When AgBr (Fm-3m) is measured, the formation enthalpy is -100 kJ/mol, or -0.518 eV/atom (NaCl type). Within PET-MAD (a learned potential that was trained on r2SCAN), at its own relaxed structure and not DFT's, B1 AgBr is found to have an E_f of -0.45 eV per atom.
V2CAs MAX phase was studied in r2SCANh, where its m_spin(V) equals 0.00 Bohr magnetons.
Experiment gives Mo2C (Pbcn) a formation enthalpy of -0.181 eV/atom (orthorhombic, 298 K). orthorhombic Mo2C was studied in DFT-PBE, where its E_f equals -0.14 eV per atom.
AgPd(IO3)3 [P-1, triclinic] (on the r2SCAN structure) was studied in HISS, where its computed band gap equals 4.27 eV.